Simulation summary

crystal  space group  case  method  result
Nb3CN2  Pmmn  -2% biaxial strain in the (001) plane  DFT (PBE)  calculated band-gap energy 0.00 eV
zinc telluride (ZnTe)  P6$_3$mc, No. 186  biaxially strained by +1% in the (0001) plane  DFT (PBEsol)  strain along the (0001) plane normal -0.663 %
rubidium graphite (RbC$_8$)  P6/mmm, No. 191  biaxially strained by +2% in the (0001) plane  DFT (PBEsol)  DOS within ~0.2 eV of E$_F$ 0.227 states/eV per atom; ⟨σ$_∥$⟩ (tension positive) 12.48 GPa
YGa$_2$AlP$_4$  Pm, No. 6  -  DFT (LDA)  cell volume per atom 22.1 Å^3/atom